{"compound": "the reaction Al(N(CH3)2)3* + CoCl2* → Al(N(CH3)2)3Cl* + CoCl* on Al/Co-terminated CoAl(110)", "method": "rev-vdW-DF2", "remark": "the barrier may be far too high, as the path may not begin at the reactant's lowest pose", "stretched Co-Cl bond length in the TS geometry (bond breaking) [Å]": 2.36, "r(Al···Cl) of the newly forming bond in the transition structure [Å]": 2.55, "ν‡ (magnitude of the imaginary frequency, fixed slab) [cm⁻¹]": 96, "Bader charge on the adsorbate in the transition state (net) [e]": -1.49, "zero-point energy contribution to the forward activation barrier [eV]": -0.01}
{"compound": "the reaction CoCl2* → CoCl* + Cl* on Si-terminated CoSi2(111)", "method": "rev-vdW-DF2", "stretched Co-Cl bond length in the TS geometry (bond breaking) [Å]": 2.66, "ν‡ (magnitude of the imaginary frequency, fixed slab) [cm⁻¹]": 98, "Bader charge on the adsorbate in the transition state (net) [e]": -1.06, "zero-point energy contribution to the forward activation barrier [eV]": -0.01}